Simulation summary

Compound & Theory & Remark & Adatom adsorption energy, E_ads = E(slab+atom) − E(slab) − E(atom) [eV] \\
\hline
a single Cu adatom on one layer of pseudomorphic Zn on Cu(100) & RPBE & the same calculation in r2SCAN+rVV10 missed its lab check on metal adatoms; the added element's arrangement is assumed & -2.711 \\